Calculated properties

## C [Fd-3m], Cd on C's site, in its lowest form at each charge
HSE06 results
remark: it may have changed its form
strain-induced shift in formation energy for the lowest-energy defect orientation, uniaxial stress along [110], +1% strain, q = 0: -477 meV